Computed values

Formula & Space group & Case & Theory & Remark & Result \\
\hline
Sc3GaO & P63/mmc & neutral Ga vacancy, 30-atom cell, from the pure elements & optB88-vdW & doubtful: it includes the strain energy of another functional's geometry & defect formation energy 4.00 eV \\
N1 Ti3 Zn1(10-10) surface & P63/mmc, No. 194 & 19.6 Å thick layer & DFT (PBEsol) & - & E_vac − EF 4.34 eV \\
wurtzite MgSe & P63mc & Hf substituting for Mg, 1 in 24 & DFT (r2SCAN) & - & net spin magnetisation per cell 2 μB; maximum spin magnetic moment on a single atom 1.032 μB \\
Bi1 K2 Rb1 & Fm-3m, No. 225 & - & DD-r2SCANH & - & calculated maximum gap around the Fermi energy 1.244 eV; calculated gap between the highest occupied and lowest unoccupied levels 1.244 eV \\
TaNb5C3Se6 & Cm & - & r2SCAN+D3(BJ)-ATM & - & calculated Eg 0.00 eV \\
Co2 Dy1 Si2 & I4/mmm, No. 139 & - & DFT (PBEsol) & - & net magnetization 0.99 μB per atom \\
ScCu5Sn2 & P4/mmm & neutral Sn vacancy (12-fold site), 32-atom cell, from the pure elements & r2SCAN-L & doubtful: it includes the strain energy of another functional's geometry & defect formation energy 1.96 eV \\
nickel cobalt oxide (NiCo2O4) & I41/amd, No. 141 & neutral Ni vacancy, 28-atom supercell & DFT (PBEsol) & - & near-Fermi-level density of states (DOS, window half-width ≈ 0.4 eV) 0.672 states/eV per atom; degree of spin polarisation around EF -50.51 %; net spin magnetisation per cell 7.998 μB; maximum spin magnetic moment on a single atom 1.365 μB \\
ordered AlP0.5As0.5(11-20) surface & R-3m, No. 166 & 3.6 Å thick layer & hybrid DFT (HSE06) & doubtful: it includes the strain energy of another functional's geometry & surface energy σ 0.48 J m-2 \\
Ba1 Li1 P1 & P-6m2, No. 187 & neutral Li vacancy, 54-atom supercell, referenced to the pure elements & DFT (PBEsol) & - & defect formation energy 1.67 eV \\
Co12 Cu1 Pd3 & P-6m2, No. 187 & - & PET-OMat-S (machine-learned potential) & - & elastic-constant Debye temperature TD 418.7 K \\
Ca1 Ge2 Rh2(100) surface & P4/nmm, No. 129 & 6.3 Å thick layer & DFT (LDA) & doubtful: it includes the strain energy of another functional's geometry & surface energy σ 1.41 J m-2 \\
Al1 Mg2 Na1 S4(100) surface & I-42m, No. 121 & 12.0 Å thick layer & OFR2 & - & electron affinity (EA) 3.62 eV \\
Mn1 Nb1 Ru2 & P4/mmm, No. 123 & neutral antisite Ru on the Nb sublattice, 32-atom supercell & DFT (r2SCAN) & - & average displacement of first-nearest-neighbor atoms away from the defect site 0.014 angstrom; maximum host-atom displacement 0.053 angstrom \\
TiAg2Al & P4/mmm & - & DFT (r2SCAN) & - & near-Fermi-level density of states (DOS, window half-width ≈ 0.2 eV) 0.479 states/eV per atom; avg. Fermi velocity vF 6.164 10⁵ m/s; degree of spin polarisation around EF 10.11 %; maximum spin magnetic moment on a single atom 1.061 μB \\
Ag12 Au3 Cu1 & P4/mmm, No. 123 & Pd dopant on an Ag site (site 1 of 5), sublattice concentration 1/24 & DFT (PBEsol) & - & ΔE_sub -0.24 eV \\
wolframite-type MgMoO4 & P2/c & - & DFT (r2SCAN) & - & unit-cell parameter a 4.683 angstrom; unit cell dimension b 5.693 angstrom; c-axis length 4.888 angstrom \\
4H-zinc monosulfide & - & Ru dopant on a Zn site (site 2 of 2), sublattice concentration 1/16 & r2SCAN+rVV10 & - & ΔE_sub 3.43 eV \\
N4 Ti1 W3 & Imm2, No. 44 & neutral W vacancy (site 1 of 2), 32-atom supercell, referenced to the pure elements & DFT (r2SCAN) & - & defect formation energy -0.98 eV \\
dinickel orthosilicate spinel & - & Sn dopant on a Ni site, sublattice concentration 1/8 & DFT (r2SCAN) & - & net spin magnetisation per cell 14 μB; maximum spin magnetic moment on a single atom 1.693 μB \\
Al1 Cu3 Nb2 & P63/mmc, No. 194 & - & DFT (r2SCAN) & - & near-Fermi-level density of states (DOS, window half-width ≈ 0.4 eV) 0.779 states/eV per atom; degree of spin polarisation around EF -41.65 %; maximum spin magnetic moment on a single atom 0.631 μB \\
Co1 Ni2 & - & thin (0001)-oriented layer, thickness ≈ 12 Å, indexed as {111} in the underlying cubic cell, Fe substituted for the outermost Ni & MVS & - & net magnetization 1.76 μB per atom \\
Ge1 Hf1 Te1(100) surface & P4/nmm, No. 129 & 7.7 Å thick layer & SOGGA & - & near-Fermi-level density of states (DOS, window half-width ≈ 0.2 eV) 0.304 states/eV per atom \\
Ba2BiNbO6 & R-3 & neutral Ba vacancy, 30-atom cell & hybrid DFT (HSE06) & doubtful: the result may have an error that comes from the set-up or the analysis & average displacement of first-nearest-neighbor atoms away from the defect site 0.218 angstrom \\